{"formula": "m-ZrO2 (101) slab in vacuum (P21/c, 3 cation layers)", "case": "before adsorption", "xc": "r²SCAN+rVV10", "remark": "not checked against measurements; it may have no barrier to the lower form; only metastable", "energy relative to the most stable structure found for this film [meV per cation]": 645}
{"formula": "a free-standing (110) film of 3 cation layers cut from monoclinic (P21/c) Hf0.5Zr0.5O2", "case": "Hf and Zr in alternate planes, bare", "xc": "r²SCAN+rVV10", "remark": "not checked against measurements; it may have no barrier to the lower form; only metastable", "energy relative to the most stable structure found for this film [meV per cation]": 127}